Calculated properties

ZrPt₂S₆ in #12, -1% [010] uniaxial strain
functional: HSE06+D3
maximum distance from S to its first-shell neighbors: 2.564 Å
average transverse strain: 0.299 %

S in Pnnm
functional: r2SCAN+D3(BJ)
maximum distance from S to its first-shell neighbors: 2.052 Å

CdHg3STe3 in Amm2, -1% biaxial strain in the (001) plane
functional: DFT-r2SCAN
maximum distance from S to its first-shell neighbors: 2.630 Å
out-of-plane strain normal to (001): 1.408 %

Bi2SO5 in P1, at 5 GPa
functional: DFT-HSE06
maximum distance from S to its first-shell neighbors: 1.525 Å
relative change in volume ΔV/V0: -9.068 %